{"formula": "trigonal Zn8Ag3Y", "sg": "P3m1", "xc": "r²SCAN", "imaginary part of the dielectric constant due to interband transitions at 0.5 eV": 111, "imaginary part of the dielectric constant due to interband transitions at 0.75 eV": 56, "imaginary part of the dielectric constant due to interband transitions at 1 eV": 63, "imaginary part of the dielectric constant due to interband transitions at 1.25 eV": 42, "imaginary part of the dielectric constant due to interband transitions at 1.5 eV": 32, "imaginary part of the dielectric constant due to interband transitions at 2 eV": 23}
{"formula": "trigonal Ga3Cu8Mg", "sg": "P3m1", "xc": "r²SCAN", "imaginary part of the dielectric constant due to interband transitions at 3 eV": 11, "imaginary part of the dielectric constant due to interband transitions at 5 eV": 6.3}
{"formula": "tetragonal AlIr2HfCa", "sg": "I-4m2", "xc": "r²SCAN", "imaginary part of the dielectric constant due to interband transitions at 0.5 eV": 41, "imaginary part of the dielectric constant due to interband transitions at 0.75 eV": 31, "imaginary part of the dielectric constant due to interband transitions at 1 eV": 24, "imaginary part of the dielectric constant due to interband transitions at 1.25 eV": 22, "imaginary part of the dielectric constant due to interband transitions at 1.5 eV": 16, "imaginary part of the dielectric constant due to interband transitions at 2 eV": 16}
{"formula": "orthorhombic AuCaSi", "sg": "Imm2", "xc": "r²SCAN", "imaginary part of the dielectric constant due to interband transitions at 3 eV": 16, "imaginary part of the dielectric constant due to interband transitions at 5 eV": 6.8}
{"formula": "tetragonal Ni4Ca2SiP3", "sg": "P4mm", "xc": "r²SCAN", "imaginary part of the dielectric constant due to interband transitions at 0.5 eV": 51, "imaginary part of the dielectric constant due to interband transitions at 0.75 eV": 32, "imaginary part of the dielectric constant due to interband transitions at 1 eV": 19, "imaginary part of the dielectric constant due to interband transitions at 1.25 eV": 14, "imaginary part of the dielectric constant due to interband transitions at 1.5 eV": 11, "imaginary part of the dielectric constant due to interband transitions at 2 eV": 8.7}
{"formula": "tetragonal ordered In0.2Ga0.8", "sg": "I4/mmm", "xc": "r²SCAN", "imaginary part of the dielectric constant due to interband transitions at 3 eV": 14, "imaginary part of the dielectric constant due to interband transitions at 5 eV": 2.3}
{"formula": "tetragonal Fe2Cr", "sg": "I4/mmm", "xc": "r²SCAN", "imaginary part of the dielectric constant due to interband transitions at 0.5 eV": 38, "imaginary part of the dielectric constant due to interband transitions at 0.75 eV": 45, "imaginary part of the dielectric constant due to interband transitions at 1 eV": 37, "imaginary part of the dielectric constant due to interband transitions at 1.25 eV": 32, "imaginary part of the dielectric constant due to interband transitions at 1.5 eV": 29, "imaginary part of the dielectric constant due to interband transitions at 2 eV": 23}
{"formula": "tetragonal Sn4Rh3MgLa2", "sg": "P-4m2", "xc": "r²SCAN", "imaginary part of the dielectric constant due to interband transitions at 3 eV": 8.9, "imaginary part of the dielectric constant due to interband transitions at 5 eV": 7.8}
{"formula": "orthorhombic MoV2", "sg": "Fmmm", "xc": "r²SCAN", "imaginary part of the dielectric constant due to interband transitions at 0.5 eV": 56, "imaginary part of the dielectric constant due to interband transitions at 0.75 eV": 36, "imaginary part of the dielectric constant due to interband transitions at 1 eV": 30, "imaginary part of the dielectric constant due to interband transitions at 1.25 eV": 28, "imaginary part of the dielectric constant due to interband transitions at 1.5 eV": 29, "imaginary part of the dielectric constant due to interband transitions at 2 eV": 27}
{"formula": "Sc3CoRh2", "sg": "P4/mmm", "xc": "r²SCAN", "imaginary part of the dielectric constant due to interband transitions at 3 eV": 11, "imaginary part of the dielectric constant due to interband transitions at 5 eV": 14}
{"formula": "monoclinic In2AuCa8", "sg": "C2/m", "xc": "r²SCAN", "imaginary part of the dielectric constant due to interband transitions at 0.5 eV": 45, "imaginary part of the dielectric constant due to interband transitions at 0.75 eV": 39, "imaginary part of the dielectric constant due to interband transitions at 1 eV": 35, "imaginary part of the dielectric constant due to interband transitions at 1.25 eV": 27, "imaginary part of the dielectric constant due to interband transitions at 1.5 eV": 21, "imaginary part of the dielectric constant due to interband transitions at 2 eV": 11}
{"formula": "LaSc2O4", "sg": "Fd-3m", "xc": "r²SCAN", "imaginary part of the dielectric constant due to interband transitions at 3 eV": 0.24, "imaginary part of the dielectric constant due to interband transitions at 5 eV": 0.52}
{"formula": "chalcopyrite SnCdSb2", "xc": "r2SCAN+rVV10", "imaginary part of the dielectric constant due to interband transitions at 3 eV": 15, "imaginary part of the dielectric constant due to interband transitions at 5 eV": 8.2}
{"formula": "orthorhombic Au2CuCa2", "sg": "Immm", "xc": "r²SCAN", "imaginary part of the dielectric constant due to interband transitions at 3 eV": 4.8, "imaginary part of the dielectric constant due to interband transitions at 5 eV": 3.9}
{"formula": "VMnRuZn", "sg": "F-43m", "xc": "r²SCAN", "imaginary part of the dielectric constant due to interband transitions at 3 eV": 28, "imaginary part of the dielectric constant due to interband transitions at 5 eV": 7.7}
{"formula": "NiPt3", "sg": "R-3m", "xc": "r²SCAN", "imaginary part of the dielectric constant due to interband transitions at 3 eV": 12, "imaginary part of the dielectric constant due to interband transitions at 5 eV": 4.9}
{"formula": "orthorhombic Sn3Ga2La3", "sg": "Cmcm", "xc": "r²SCAN", "imaginary part of the dielectric constant due to interband transitions at 3 eV": 17, "imaginary part of the dielectric constant due to interband transitions at 5 eV": 10}
{"formula": "Sr2IrCu3Sn4", "sg": "P-4m2", "xc": "r²SCAN", "imaginary part of the dielectric constant due to interband transitions at 0.5 eV": 51, "imaginary part of the dielectric constant due to interband transitions at 0.75 eV": 47, "imaginary part of the dielectric constant due to interband transitions at 1 eV": 34, "imaginary part of the dielectric constant due to interband transitions at 1.25 eV": 34, "imaginary part of the dielectric constant due to interband transitions at 1.5 eV": 19, "imaginary part of the dielectric constant due to interband transitions at 2 eV": 9.6}
{"formula": "Hf3TiPt2N", "sg": "Immm", "xc": "r²SCAN", "imaginary part of the dielectric constant due to interband transitions at 3 eV": 11, "imaginary part of the dielectric constant due to interband transitions at 5 eV": 13}
{"formula": "monoclinic ZnIrNi", "sg": "C2/m", "xc": "r²SCAN", "imaginary part of the dielectric constant due to interband transitions at 0.5 eV": 74, "imaginary part of the dielectric constant due to interband transitions at 0.75 eV": 73, "imaginary part of the dielectric constant due to interband transitions at 1 eV": 60, "imaginary part of the dielectric constant due to interband transitions at 1.25 eV": 46, "imaginary part of the dielectric constant due to interband transitions at 1.5 eV": 36, "imaginary part of the dielectric constant due to interband transitions at 2 eV": 24}
{"formula": "PdZn5", "sg": "Cmmm", "xc": "r²SCAN", "imaginary part of the dielectric constant due to interband transitions at 3 eV": 9.8, "imaginary part of the dielectric constant due to interband transitions at 5 eV": 5.8}
{"formula": "hexagonal PdLi", "sg": "P-6m2", "xc": "r²SCAN", "imaginary part of the dielectric constant due to interband transitions at 0.5 eV": 19, "imaginary part of the dielectric constant due to interband transitions at 0.75 eV": 16, "imaginary part of the dielectric constant due to interband transitions at 1 eV": 15, "imaginary part of the dielectric constant due to interband transitions at 1.25 eV": 12, "imaginary part of the dielectric constant due to interband transitions at 1.5 eV": 10, "imaginary part of the dielectric constant due to interband transitions at 2 eV": 6.6}
{"formula": "cubic Pt6Cr2B", "sg": "Fm-3m", "xc": "r²SCAN", "imaginary part of the dielectric constant due to interband transitions at 0.5 eV": 72, "imaginary part of the dielectric constant due to interband transitions at 0.75 eV": 45, "imaginary part of the dielectric constant due to interband transitions at 1 eV": 30, "imaginary part of the dielectric constant due to interband transitions at 1.25 eV": 25, "imaginary part of the dielectric constant due to interband transitions at 1.5 eV": 30, "imaginary part of the dielectric constant due to interband transitions at 2 eV": 31}
{"formula": "monoclinic Zn8Au3Ag2", "sg": "C2/m", "xc": "r²SCAN", "imaginary part of the dielectric constant due to interband transitions at 3 eV": 9.9, "imaginary part of the dielectric constant due to interband transitions at 5 eV": 3.2}